First-principles data

Ta2NbSi6 in C222; PET-OMat-S (machine-learned potential); ΔE_f -0.49 eV/atom
trigonal HgPb3Se2Te2 in P3m1; GGA-PBEsol; ΔE_f -0.21 eV/atom
YBi3O4Se2 in Amm2, +0.5% biaxial strain in the (001) plane; GGA-PBEsol; elastic strain energy 0.585 meV atom⁻¹; avg. in-plane stress (+ = tension) 1.040 GPa
cubic barium fluoride in Fm-3m, biaxial ε_∥ = +0.8%, (110) plane; PET-OMat-S (machine-learned potential); wavenumber of the lowest-lying optical phonon at the Brillouin zone centre (negative if imaginary) 163.4 cm⁻¹; average lattice thermal conductivity at room temperature 4.340 W m⁻¹ K⁻¹; orientation-averaged phonon thermal conductivity at room temperature for isotopically pure material 4.347 W m⁻¹ K⁻¹; vs expt.: unstrained BaF2 (Fm-3m): thermal conductivity = 0.109 W/(cm K) (single crystal, 305 K)